First-principles data

| Compound | Theory | VT [V] |
|---|---|---|
| TiC electrode on HfO₂/SiO₂ (2.1 nm/0.5 nm) with 2 cap-plane Zr, 3 oxygen-plane and 4 contact-plane vacancies, and the second plane containing both 2 N and 1 O | drift-diffusion with the PBEsol/HSE06 barrier | 0.284 |